alpha-GaN, (Cd_Ga–Ge_Ga) defect complex, charge +1, spin 1/2, about C1 symmetry, nucleus: Ga with 4 N at 1.93 to 1.97 Å, 5.16 Å from the atom with the most spin / PBEsol on HSE06 geometries (remark: the isotropic part lacks core polarization) / A_iso(⁶⁹Ga): -14.2 MHz / ⁶⁹Ga anisotropic hyperfine parameter b (A∥ = a + 2b): 2.78 MHz